Relaxed structures from a DFT study of interstitial H in amorphous In-Sn-Zn oxide (In:Sn:Zn = 4:1:1)

They can include metastable forms and reference structures, such as a clean host or a free molecule. Learned potentials proposed many of the starting structures, and made any amorphous part.

A periodic cell (HIn40O90Sn10Zn10, charge -1), relaxed in r2SCAN:
151
Lattice="12.619 0 0 0 12.619 0 0 0 12.619" pbc="T T T"
O 9.631 7.59 0.109
O 0.406 9.366 0.1
O 12.148 2.824 0.171
Zn 2.48 1.006 0.347
In 11.624 4.911 0.296
O 3.711 5.941 0.36
O 9.507 0.684 0.511
O 7.88 10.019 0.522
O 3.446 9.925 0.924
In 12.606 11.252 0.866
O 6.857 5.123 0.995
In 3.994 7.953 1.028
In 2.699 4.302 1.08
O 11.88 6.867 1.088
O 9.805 4.36 1.176
O 3.993 0.571 1.445
O 10.606 10.94 1.585
O 12.052 0.606 1.739
O 7.112 2.256 1.679
O 1.926 2.359 1.819
O 4.425 3.348 1.784
Zn 9.991 7.536 2.005
Sn 12.595 2.45 2.186
Sn 10.123 0.112 2.385
In 3.658 11.34 2.356
Sn 6.177 4.038 2.513
In 7.653 10.216 2.603
O 1.191 11.052 2.639
O 12.02 4.269 2.677
O 2.121 7.841 2.808
O 2.047 5.244 2.863
In 0.313 6.682 2.885
O 4.832 7.831 2.921
O 5.604 10.712 2.891
O 8.184 12.296 2.885
Sn 3.741 1.837 3.028
O 9.419 9.054 3.121
O 9.689 1.942 3.269
In 9.808 4.24 3.263
O 9.638 6.287 3.402
Sn 7.497 1.536 3.553
O 12.156 8.593 3.591
O 3.009 0.143 3.876
O 5.556 2.005 3.935
O 7.72 3.72 3.852
Sn 1.38 9.367 3.918
O 5.121 5.002 3.967
In 3.583 6.526 3.989
O 0.224 1.968 4.149
In 0.63 12.48 4.131
O 10.991 12.342 4.181
O 7.135 8.959 4.271
Sn 5.197 9.323 4.326
O 3.242 10.137 4.257
In 10.756 10.02 4.505
O 2.913 2.86 4.59
In 1.268 4.301 4.56
In 8.693 7.638 4.681
O 12.534 5.963 4.801
O 0.174 10.594 5.155
In 10.084 1.391 5.357
O 7.968 1.176 5.491
O 9.958 3.659 5.454
In 4.431 3.847 5.621
O 4.631 7.767 5.626
O 2.854 5.452 5.709
O 7.581 6.276 5.738
O 1.617 8.267 5.659
H 9.607 10.709 5.684
In 3.546 11.845 5.745
O 10.35 8.193 5.934
O 5.303 10.688 5.884
O 1.52 0.044 6.108
In 7.943 4.299 6.128
Zn 0.827 1.881 6.18
In 12.332 7.534 6.22
O 0.562 3.812 6.443
O 6.178 3.361 6.674
O 4.387 0.896 6.757
O 11.53 1.284 6.77
In 11.186 4.381 7.001
In 6.294 7.375 6.986
In 3.184 8.429 7.064
O 7.682 8.92 7.203
In 0.62 10.952 7.183
In 6.443 1.306 7.282
O 2.73 10.525 7.338
Zn 6.359 10.296 7.463
O 3.545 3.792 7.705
In 1.759 5.202 7.654
O 12.194 6.041 7.778
In 9.694 8.978 7.822
O 12.244 9.154 7.8
O 9.111 4.587 7.976
Sn 3.315 1.748 8.217
O 8.242 1.683 8.245
O 1.365 1.991 8.152
O 4.978 8.66 8.203
O 6.536 5.766 8.267
O 2.136 7.229 8.439
O 9.971 10.895 8.538
O 6.659 11.938 8.497
Sn 12.059 1.427 8.7
O 11.426 3.336 8.831
O 12.591 12.085 8.83
In 5.177 4.436 9.037
In 8.737 12.431 9.01
O 5.121 2.17 9.058
Zn 8.247 6.146 9.104
O 9.724 7.327 9.052
Zn 3.29 11.017 9.11
Zn 0.796 8.501 9.235
In 9.36 3.062 9.414
Zn 11.241 6.231 9.59
O 3.113 0.333 9.659
O 1.744 4.712 9.686
O 10.334 1.107 9.822
O 1.522 10.245 9.92
Zn 11.4 10.87 9.905
O 4.414 6.156 10.158
In 4.95 8.334 10.309
O 6.92 9.31 10.336
Zn 1.302 12.398 10.375
O 0.264 1.505 10.596
O 0.022 7.292 10.633
O 4.355 10.449 10.585
In 6.283 11.304 10.664
In 2.324 6.297 10.891
In 1.063 3.325 10.996
O 5.653 3.819 11.044
O 7.602 6.2 11.035
O 10.503 9.514 11.046
O 8.245 12.095 11.037
In 4.691 1.984 11.123
O 10.575 5.084 11.075
O 8.596 2.912 11.345
O 3.05 8.108 11.476
O 5.912 0.509 11.74
O 11.478 11.867 11.684
In 11.078 1.281 11.834
In 2.343 10.022 11.827
O 2.86 2.6 11.863
In 7.79 8.253 11.901
In 5.586 5.676 11.985
Sn 11.553 8.172 12.092
In 8.626 4.859 12.239
O 5.728 7.797 12.348
In 9.549 10.997 12.313
O 1.641 12.052 12.305
In 7.661 1.379 12.442
O 1.146 4.968 12.353

A periodic cell (HIn40O90Sn10Zn10, charge -1), relaxed in HSE06:
151
Lattice="12.619 0 0 0 12.619 0 0 0 12.619" pbc="T T T"
O 9.644 7.626 0.124
O 0.392 9.371 0.116
O 12.154 2.82 0.165
Zn 2.502 0.993 0.345
In 11.632 4.903 0.309
O 3.711 5.95 0.363
O 9.523 0.705 0.498
O 7.903 10.008 0.543
O 3.427 9.92 0.938
In 12.605 11.256 0.875
O 6.846 5.086 0.988
In 4.017 7.966 1.027
In 2.709 4.319 1.116
O 11.893 6.857 1.092
O 9.805 4.382 1.175
O 3.993 0.559 1.461
O 10.604 10.963 1.57
O 12.043 0.617 1.729
O 7.125 2.246 1.672
O 1.935 2.368 1.81
O 4.42 3.341 1.783
Zn 9.985 7.537 2.019
Sn 12.614 2.442 2.183
Sn 10.123 0.122 2.374
In 3.676 11.334 2.367
Sn 6.174 4.013 2.512
In 7.664 10.222 2.612
O 12.01 4.235 2.678
O 1.182 11.063 2.655
O 2.121 7.849 2.845
O 2.043 5.261 2.87
In 0.323 6.717 2.886
O 4.819 7.837 2.925
O 5.611 10.693 2.888
O 8.191 12.305 2.871
Sn 3.747 1.832 3.029
O 9.42 9.064 3.141
O 9.687 1.941 3.266
In 9.806 4.244 3.253
O 9.615 6.285 3.409
Sn 7.512 1.54 3.543
O 12.163 8.621 3.577
O 7.726 3.72 3.833
O 3.05 0.141 3.885
O 5.575 2.021 3.891
O 5.119 4.998 3.949
Sn 1.381 9.378 3.932
In 3.592 6.532 3.99
O 0.248 1.937 4.131
In 0.617 12.466 4.142
O 10.98 12.347 4.168
O 7.13 8.944 4.254
Sn 5.2 9.323 4.324
O 3.244 10.136 4.252
In 10.762 10.015 4.512
O 2.927 2.879 4.572
In 1.286 4.338 4.573
In 8.692 7.64 4.689
O 12.555 5.993 4.787
O 0.167 10.596 5.163
In 10.078 1.387 5.344
O 7.976 1.175 5.471
O 9.95 3.668 5.455
In 4.43 3.864 5.612
O 4.633 7.777 5.627
O 2.867 5.458 5.706
O 1.603 8.291 5.67
H 9.626 10.697 5.694
In 3.545 11.842 5.747
O 7.588 6.284 5.756
O 10.352 8.185 5.941
O 5.295 10.684 5.872
O 1.521 0.031 6.096
In 7.94 4.306 6.112
Zn 0.813 1.884 6.159
In 12.336 7.533 6.237
O 0.56 3.832 6.433
O 6.181 3.35 6.627
O 4.389 0.887 6.77
O 11.517 1.307 6.761
In 11.174 4.367 7.005
In 6.286 7.377 6.989
In 3.182 8.428 7.057
O 7.666 8.915 7.201
In 0.634 10.941 7.182
In 6.431 1.321 7.29
O 2.734 10.518 7.337
Zn 6.346 10.295 7.458
O 3.539 3.8 7.706
In 1.747 5.197 7.673
O 12.177 6.027 7.77
In 9.67 8.963 7.813
O 12.267 9.154 7.805
O 9.076 4.553 7.978
O 1.363 1.991 8.122
O 8.227 1.635 8.247
Sn 3.308 1.749 8.207
O 4.966 8.648 8.21
O 6.501 5.771 8.267
O 2.13 7.217 8.4
O 9.951 10.868 8.54
O 6.656 11.924 8.513
Sn 12.059 1.426 8.686
O 11.39 3.316 8.812
O 12.586 12.088 8.81
O 5.101 2.189 9.046
In 5.132 4.472 9.046
O 9.702 7.314 9.027
In 8.731 12.401 9.021
Zn 8.227 6.123 9.108
Zn 3.284 11.015 9.12
Zn 0.813 8.487 9.242
In 9.336 3.019 9.388
O 3.094 0.331 9.623
Zn 11.226 6.248 9.601
O 1.747 4.723 9.712
O 10.339 1.095 9.819
O 1.526 10.246 9.937
Zn 11.395 10.864 9.893
O 4.41 6.181 10.18
In 4.946 8.347 10.318
O 6.907 9.306 10.373
Zn 1.295 12.398 10.372
O 0.267 1.526 10.572
O 0.008 7.303 10.647
O 4.365 10.452 10.592
In 6.284 11.305 10.662
In 2.35 6.278 10.944
In 1.096 3.316 11.019
O 5.617 3.852 11.022
O 8.249 12.07 11.042
In 4.721 2.004 11.107
O 10.585 5.11 11.109
O 7.611 6.205 11.06
O 10.518 9.517 11.062
O 8.556 2.926 11.31
O 3.043 8.112 11.478
O 5.942 0.536 11.713
O 11.486 11.865 11.682
In 11.106 1.267 11.826
O 2.883 2.558 11.835
In 2.326 10.014 11.844
In 7.788 8.255 11.923
In 5.595 5.683 11.997
Sn 11.555 8.173 12.105
In 8.638 4.847 12.228
In 9.558 10.986 12.31
O 1.635 12.046 12.308
In 7.682 1.385 12.442
O 1.17 4.946 12.374
O 5.731 7.792 12.36

A periodic cell (HIn40O90Sn10Zn10, charge -1), relaxed in r2SCAN:
151
Lattice="12.619 0 0 0 12.619 0 0 0 12.619" pbc="T T T"
O 9.669 7.634 0.035
In 11.591 4.816 0.149
O 0.436 9.387 0.122
Zn 2.478 1.036 0.339
O 12.013 2.701 0.343
O 3.656 5.947 0.323
O 7.878 10.045 0.481
O 9.558 0.548 0.582
O 3.538 9.939 0.874
In 0.006 11.29 0.873
In 2.647 4.286 1.045
O 6.812 5.091 1.025
O 11.918 6.761 0.951
In 4.01 7.954 1.058
O 9.821 4.601 1.222
O 3.987 0.616 1.446
O 7.115 2.259 1.701
O 10.663 10.903 1.703
O 4.375 3.374 1.763
O 1.87 2.338 1.863
Zn 9.841 7.193 1.861
O 12.101 0.443 2.13
Sn 12.531 2.378 2.321
In 3.701 11.364 2.316
Sn 10.063 0.094 2.523
Sn 6.142 3.993 2.555
In 7.63 10.236 2.553
O 1.378 11.051 2.551
In 0.404 6.737 2.699
O 2.051 5.276 2.808
O 2.274 7.853 2.756
O 8.074 12.33 2.836
O 12.052 4.194 2.889
O 4.954 7.857 2.928
O 9.326 8.906 2.932
O 5.608 10.724 2.878
Sn 3.715 1.88 3.029
O 12.344 8.668 3.195
O 9.667 1.932 3.258
In 9.828 4.19 3.34
O 9.61 6.256 3.442
Sn 7.559 1.602 3.621
Sn 1.494 9.384 3.849
O 3.083 0.172 3.903
O 5.529 2.176 3.903
O 7.703 3.732 3.884
In 10.869 9.875 3.95
O 5.091 5.006 3.981
In 3.657 6.566 3.986
In 0.812 12.46 4.06
O 0.195 1.823 4.29
Sn 5.248 9.368 4.348
O 3.306 10.174 4.27
O 7.21 9.132 4.361
O 10.43 11.884 4.355
In 1.159 4.485 4.51
In 8.684 7.674 4.635
O 2.808 2.866 4.655
O 12.537 6.201 4.678
O 0.16 10.623 4.982
O 9.877 3.995 5.458
O 7.684 1.05 5.56
In 4.402 3.87 5.637
O 4.655 7.809 5.627
O 1.605 8.362 5.627
O 2.832 5.511 5.672
O 10.373 8.56 5.73
O 7.572 6.378 5.761
In 3.592 11.862 5.797
H 11.527 1.544 5.873
Zn 1.382 2.028 5.947
O 5.33 10.721 5.923
O 1.556 0.029 6.082
In 9.393 12.463 6.112
In 7.942 4.397 6.189
In 12.305 7.639 6.187
O 0.542 3.864 6.364
O 11.205 1.085 6.675
O 4.349 0.974 6.792
O 6.146 3.483 6.768
In 11.158 4.454 6.942
In 6.325 7.463 7.031
In 3.191 8.453 7.046
In 0.607 10.952 7.07
O 7.714 9.014 7.247
In 6.396 1.375 7.331
O 2.708 10.524 7.343
Zn 6.367 10.363 7.523
In 1.744 5.25 7.601
O 3.522 3.819 7.699
O 12.182 6.114 7.706
In 9.728 9.027 7.818
O 12.233 9.184 7.758
O 1.357 2.017 7.981
O 9.097 4.651 8.061
O 4.97 8.694 8.214
Sn 3.296 1.78 8.293
O 6.555 5.882 8.333
O 2.125 7.268 8.409
Sn 12.083 1.435 8.544
O 8.064 1.804 8.474
O 9.988 10.948 8.526
O 6.57 11.976 8.594
O 11.44 3.311 8.668
O 12.595 12.109 8.733
In 5.248 4.448 8.992
O 9.76 7.366 9.017
In 8.675 12.486 9.041
Zn 3.23 11.039 9.12
O 5.052 2.23 9.158
Zn 8.281 6.169 9.177
Zn 0.785 8.532 9.221
In 9.417 3.122 9.451
O 3 0.33 9.644
O 1.705 4.758 9.627
Zn 11.241 6.227 9.556
O 10.363 1.107 9.695
Zn 11.416 10.945 9.903
O 1.449 10.274 9.952
O 4.407 6.104 10.161
In 4.93 8.342 10.309
O 6.896 9.309 10.346
Zn 1.21 12.409 10.389
O 0.207 1.564 10.523
O 0.011 7.29 10.604
O 4.32 10.462 10.58
In 6.262 11.307 10.701
In 1.138 3.296 10.884
O 10.541 4.913 10.921
In 2.322 6.305 10.86
O 5.897 3.854 11.046
O 10.566 9.577 11.048
O 7.655 6.177 11.104
O 8.261 12.094 11.071
In 4.823 2.101 11.25
O 3.036 8.117 11.434
O 8.849 2.717 11.499
In 10.93 1.358 11.748
O 11.499 11.95 11.711
O 5.911 0.502 11.806
In 2.365 10.044 11.825
O 2.909 2.637 11.86
In 7.791 8.253 11.893
In 5.571 5.689 11.994
Sn 11.592 8.201 12.086
In 8.512 4.689 12.286
O 1.097 4.862 12.291
O 5.723 7.789 12.349
O 1.639 12.088 12.305
In 9.596 10.999 12.357
In 7.696 1.242 12.559

A periodic cell (HIn40O90Sn10Zn10, charge -1), relaxed in HSE06:
151
Lattice="12.619 0 0 0 12.619 0 0 0 12.619" pbc="T T T"
O 9.669 7.609 0.054
O 0.43 9.389 0.142
In 11.618 4.817 0.178
Zn 2.48 1.031 0.35
O 3.654 5.952 0.315
O 12.013 2.701 0.355
O 7.91 10.02 0.508
O 9.557 0.578 0.559
O 3.513 9.926 0.888
In 12.616 11.29 0.88
O 6.817 5.052 1.004
O 11.941 6.761 0.973
In 2.651 4.298 1.072
In 4.033 7.96 1.054
O 9.846 4.581 1.232
O 3.976 0.603 1.463
O 7.109 2.244 1.682
O 10.649 10.929 1.668
O 4.362 3.371 1.763
O 1.869 2.345 1.868
Zn 9.836 7.249 1.896
O 12.089 0.451 2.118
Sn 12.538 2.366 2.327
In 3.709 11.357 2.321
Sn 10.061 0.099 2.503
Sn 6.139 3.973 2.538
In 7.641 10.246 2.562
O 1.373 11.062 2.566
In 0.415 6.783 2.716
O 2.031 5.292 2.807
O 2.269 7.864 2.788
O 8.079 12.332 2.819
O 12.049 4.154 2.931
O 4.932 7.851 2.927
O 5.608 10.697 2.863
Sn 3.717 1.875 3.028
O 9.349 8.939 2.981
O 9.655 1.929 3.239
O 12.345 8.708 3.209
In 9.818 4.2 3.34
O 9.569 6.263 3.442
Sn 7.567 1.607 3.592
O 3.101 0.171 3.909
O 5.536 2.178 3.858
O 7.701 3.73 3.852
Sn 1.495 9.4 3.863
O 5.08 5 3.951
In 3.655 6.566 3.986
In 10.88 9.889 4.007
In 0.839 12.455 4.074
O 0.21 1.79 4.284
O 7.197 9.104 4.326
Sn 5.246 9.358 4.335
O 3.309 10.176 4.261
O 10.419 11.887 4.327
In 1.147 4.513 4.51
O 2.815 2.872 4.644
O 12.545 6.234 4.674
In 8.685 7.681 4.654
O 0.172 10.642 5.004
O 7.666 1.056 5.514
O 9.862 4.044 5.461
In 4.395 3.889 5.616
O 4.652 7.816 5.624
O 1.605 8.379 5.627
O 2.83 5.511 5.658
O 7.567 6.39 5.771
O 10.38 8.553 5.755
In 3.602 11.854 5.794
H 11.555 1.516 5.883
Zn 1.378 2.038 5.934
O 5.326 10.707 5.899
O 1.586 0.025 6.09
In 9.353 12.432 6.093
In 7.929 4.414 6.179
In 12.322 7.644 6.212
O 0.54 3.886 6.356
O 11.22 1.079 6.685
O 6.144 3.471 6.704
O 4.364 0.955 6.793
In 11.147 4.447 6.95
In 6.307 7.456 7.035
In 3.192 8.46 7.039
In 0.629 10.96 7.087
O 7.7 8.992 7.23
In 6.407 1.385 7.28
O 2.723 10.523 7.349
Zn 6.378 10.365 7.493
In 1.74 5.248 7.607
O 3.519 3.826 7.683
O 12.169 6.102 7.702
In 9.698 9.019 7.822
O 12.279 9.188 7.755
O 1.36 2.028 7.972
O 9.06 4.611 8.071
O 4.959 8.671 8.219
Sn 3.295 1.775 8.262
O 6.524 5.856 8.308
O 2.12 7.258 8.361
Sn 12.081 1.434 8.541
O 8.042 1.744 8.464
O 9.983 10.861 8.646
O 6.573 11.945 8.598
O 11.4 3.293 8.654
O 12.603 12.119 8.737
In 5.199 4.469 9.002
O 9.736 7.346 8.983
In 8.689 12.434 9.01
O 5.029 2.248 9.129
Zn 3.228 11.042 9.137
Zn 8.258 6.143 9.169
Zn 0.806 8.518 9.23
In 9.373 3.058 9.411
O 2.993 0.343 9.616
O 1.736 4.772 9.644
Zn 11.227 6.25 9.578
O 10.362 1.099 9.701
Zn 11.441 10.924 9.939
O 1.452 10.276 9.97
O 4.417 6.137 10.173
In 4.932 8.359 10.319
O 6.886 9.304 10.383
Zn 1.214 12.427 10.396
O 0.208 1.598 10.509
O 12.616 7.309 10.622
O 4.332 10.468 10.591
In 6.27 11.316 10.68
In 1.172 3.3 10.885
In 2.366 6.286 10.907
O 5.812 3.871 11.017
O 10.569 4.962 10.982
O 7.657 6.179 11.11
O 10.578 9.572 11.124
O 8.259 12.088 11.058
In 4.814 2.091 11.205
O 3.033 8.124 11.424
O 8.814 2.765 11.461
In 10.954 1.357 11.744
O 11.512 11.963 11.714
O 5.93 0.529 11.773
O 2.915 2.603 11.843
In 2.347 10.037 11.84
In 7.795 8.254 11.912
In 5.59 5.686 11.998
Sn 11.595 8.192 12.117
In 8.579 4.733 12.278
O 1.121 4.843 12.303
O 1.634 12.081 12.312
O 5.729 7.776 12.361
In 9.589 11.017 12.352
In 7.707 1.274 12.53

A periodic cell (In40O90Sn10Zn10), relaxed in r2SCAN:
150
Lattice="12.619 0 0 0 12.619 0 0 0 12.619" pbc="T T T"
O 9.678 7.745 0.047
In 11.599 4.827 0.096
O 0.399 9.421 0.093
Zn 2.513 1.042 0.309
O 3.605 5.914 0.262
O 11.805 2.736 0.444
O 7.877 10.057 0.494
O 9.511 0.491 0.607
O 11.964 6.757 0.93
O 3.523 9.924 0.869
In 0.041 11.3 0.947
In 2.628 4.237 1.005
O 6.805 5.085 0.981
In 3.971 7.934 1.053
O 9.811 4.81 1.239
O 4 0.592 1.438
O 7.161 2.264 1.71
O 4.409 3.354 1.705
O 1.856 2.317 1.764
Zn 9.871 7.07 1.825
O 10.681 10.893 1.781
O 12.1 0.45 2.176
Sn 12.531 2.399 2.296
In 3.705 11.344 2.313
Sn 6.175 3.982 2.523
Sn 10.066 0.083 2.556
In 7.631 10.235 2.576
O 1.408 11.056 2.558
O 2.042 5.227 2.773
In 0.378 6.662 2.752
O 2.248 7.826 2.768
O 8.069 12.337 2.849
O 12.039 4.206 2.896
O 4.936 7.84 2.908
O 9.303 8.897 2.915
O 5.605 10.706 2.875
Sn 3.768 1.872 3
O 9.697 1.918 3.313
O 12.331 8.622 3.262
In 9.86 4.206 3.379
O 9.742 6.277 3.508
Sn 7.595 1.6 3.646
O 3.109 0.161 3.908
O 5.595 2.125 3.892
O 7.738 3.732 3.87
O 5.149 5.011 3.943
In 3.651 6.519 3.946
Sn 1.479 9.376 3.854
In 10.858 9.89 3.917
In 0.917 12.53 4.071
O 0.353 1.917 4.216
Sn 5.232 9.347 4.335
O 3.293 10.159 4.282
O 7.192 9.126 4.385
O 10.39 11.889 4.408
O 2.938 2.922 4.507
In 1.239 4.317 4.505
In 8.688 7.68 4.6
O 0.019 6.101 4.732
O 0.185 10.715 4.955
O 9.873 3.982 5.516
O 7.808 0.994 5.595
In 4.454 3.848 5.586
O 2.857 5.481 5.637
O 4.645 7.794 5.607
O 7.578 6.41 5.749
O 1.532 8.41 5.651
O 10.377 8.582 5.681
In 3.585 11.871 5.799
O 5.303 10.706 5.924
In 9.707 0.271 6.092
In 12.258 7.597 6.143
O 1.537 0.128 6.192
Zn 0.631 1.893 6.202
In 7.962 4.456 6.241
O 0.551 3.829 6.415
O 4.4 0.978 6.718
O 6.194 3.461 6.734
O 11.411 1.223 6.808
In 11.169 4.372 7.019
In 6.328 7.504 7.014
In 3.185 8.484 6.99
In 0.551 10.989 7.071
In 6.429 1.38 7.347
O 7.716 9.048 7.284
O 2.651 10.539 7.318
In 1.763 5.295 7.53
Zn 6.382 10.4 7.49
O 3.534 3.814 7.632
O 9.653 11.37 7.613
O 12.138 6.112 7.702
In 9.765 9.175 7.707
O 12.111 9.242 7.754
O 9.102 4.671 8.129
Sn 3.276 1.788 8.156
O 4.946 8.713 8.194
O 8.254 1.731 8.296
O 6.566 5.88 8.275
O 2.094 7.303 8.306
O 1.321 2.125 8.361
O 6.596 12.002 8.59
Sn 11.989 1.372 8.733
O 11.434 3.302 8.83
In 5.22 4.478 8.94
O 9.726 7.49 8.932
O 12.607 12.074 8.851
O 5.063 2.22 9.052
Zn 0.721 8.428 9.136
Zn 3.201 10.99 9.081
In 8.685 12.454 9.107
Zn 8.268 6.263 9.163
O 3.089 0.297 9.516
In 9.386 3.133 9.507
Zn 11.145 6.288 9.518
O 1.775 4.859 9.555
O 10.297 1.065 9.848
O 1.343 10.169 9.963
O 4.407 6.133 10.131
In 4.899 8.325 10.285
Zn 12.032 10.79 10.266
Zn 1.396 0.001 10.402
O 6.849 9.306 10.362
In 1.206 3.272 10.609
O 12.586 7.261 10.588
O 4.265 10.452 10.56
O 0.161 1.546 10.698
In 6.224 11.29 10.689
O 10.443 4.983 10.932
In 2.322 6.275 10.934
O 10.64 9.622 10.944
O 5.867 3.867 10.96
In 4.833 2.089 11.132
O 7.64 6.228 11.093
O 8.258 11.996 11.07
O 3.013 8.111 11.435
O 8.771 2.735 11.519
O 2.911 2.57 11.719
O 5.922 0.506 11.75
In 2.355 10.037 11.815
In 10.915 1.321 11.857
In 7.734 8.264 11.933
O 11.517 11.924 11.856
In 5.558 5.679 11.96
Sn 11.586 8.194 12.072
O 1.08 4.737 12.189
In 8.522 4.732 12.272
O 1.676 12.074 12.27
O 5.681 7.774 12.355
In 9.621 10.947 12.368
In 7.67 1.228 12.593
